First-principles data

Ac1 As3 N1 P1 Zn2 in #8 by PET-OMat-S (machine-learned potential) (remark: doubtful: the cell and its end members may not have kept one structure) -> ΔH$_{mix}$ relative to AcZn$_2$PN$_4$ (I$\bar{4}$2m) and AcZn$_2$PAs$_4$ (I$\bar{4}$2m) 45.97 meV atom⁻¹